Q: What does r2SCAN+rVV10 give for a polar o-phase (Pca21) HfO$_2$ (110) film with 7 layers of metal ions and vacuum on both sides (bulk polarization along c, pristine surfaces) (remark: not checked against measurements)?
A: The effective coordination number in cation layer 1 (counted from the face with the higher vacuum level) is 4.5, the effective coordination number in cation layer 2 (counted from the face with the higher vacuum level) is 6.7, the effective coordination number in cation layer 3 (counted from the face with the higher vacuum level) is 6.7, the effective coordination number in cation layer 4 (counted from the face with the higher vacuum level) is 6.8, the effective coordination number in cation layer 5 (counted from the face with the higher vacuum level) is 6.9 and the effective coordination number in cation layer 6 (counted from the face with the higher vacuum level) is 6.7.

Task: estimate the r2SCAN+rVV10 result for a freestanding (110)-oriented tetragonal ZrO$_2$ (P42/nmc) thin film with a thickness of 8 cation layers (Miller indices referred to a 3.6 × 3.6 × 5.2 Å cell, clean surface) (remark: not checked against measurements; it may have no barrier to the lower form; only metastable).
Answer: effective coordination number in cation layer 1 (counted from the surface, mean of both faces) 4.8, effective coordination number in cation layer 2 (counted from the surface, mean of both faces) 6.2, effective coordination number in cation layer 3 (counted from the surface, mean of both faces) 6.6 and effective coordination number in cation layer 4 (counted from the surface, mean of both faces) 6.6